| Crystal | Symmetry | Case | Theory | Lowest zone-center optical phonon frequency (negative if imaginary) [cm^-1] |
|---|---|---|---|---|
| C18H10F2N2O4 | P-1 | at 2 GPa | r²SCAN+D3(BJ) | 71.62 |